{"compound": "free-standing (100) slab of polar orthorhombic (Pca21) HfO2 with 4 cation layers", "system": "polar axis c, bare", "method": "r2SCAN+rVV10", "remark": "not checked against measurements", "polar displacement in the middle of the film as a fraction of the bulk value, along the bulk displacement direction [%]": 53, "magnitude of the cation off-centring relative to the anions, parallel to the surface, at the centre of the film [Å]": 0.163, "size of the out-of-plane polar shift between the cation and anion sublattices in the middle of the film [Å]": 0.000}
{"compound": "a free-standing (010) film of 6 cation layers cut from polar orthorhombic (Pca21) Hf0.5Zr0.5O2", "system": "polar axis c, Hf and Zr in alternate planes, with 2 H2O taken up on each face per 27 Å² cell", "method": "r2SCAN+rVV10", "remark": "not checked against measurements", "polar displacement in the middle of the film as a fraction of the bulk value, along the bulk displacement direction [%]": 107, "magnitude of the cation off-centring relative to the anions, parallel to the surface, at the centre of the film [Å]": 0.310, "size of the out-of-plane polar shift between the cation and anion sublattices in the middle of the film [Å]": 0.000}
{"compound": "free-standing (101) slab of polar orthorhombic (Pca21) ZrO2 with 4 cation layers", "system": "polar axis c, with 3 H2O taken up on each face and 1 × (H⁺ taken off on the positive face and H⁺ added on the negative face) per 37 Å² cell", "method": "r2SCAN+rVV10", "remark": "not checked against measurements", "polar displacement in the middle of the film as a fraction of the bulk value, along the bulk displacement direction [%]": 117, "magnitude of the cation off-centring relative to the anions, parallel to the surface, at the centre of the film [Å]": 0.241, "u_cation − u_anion at the slab center, projected on the normal pointing to the positive face [Å]": 0.236}